First-principles data

compound; system; theory; remark; initial-state ΔBE(O 1s) vs. the O mean in the defect-free film [eV]; defect-induced initial-state shift in the O 1s binding energy of the same atom [eV]
amorphous InGaZnO4 (a-InGaZnO4); "O atom (bonded to 1 In, 1 Ga and 2 Zn; 2.39 Å from the defect) at an O vacancy holding one H (charge +1; as H on metal; the missing O was bonded to 1 In, 2 Ga and 1 Zn; nearest metals Zn at 2.0 Å, Ga at 2.2 Å, In at 2.3 Å, Zn at 3.3 Å and Ga at 3.4 Å)"; DFT-r2SCAN; "not checked against measurements; a learned potential made the glass; includes a lasting rearrangement of the glass; without the cell's charged background, about 0.2 eV higher per unit of positive charge; with the core hole its sign may differ"; 0.24; 0.29